First-principles data

PET-OMAD-S (machine-learned potential) predicts that SrLaCu2In12 (space group I4/mmm) has a lowest optical phonon at the zone centre (negative if imaginary) of -26.73 cm⁻¹.
r2SCAN predicts that monoclinic HgCd3Se4 (space group Pm, monoclinic) (-1.2% biaxial strain in the (100) plane) has a calculated band gap of 0.55 eV.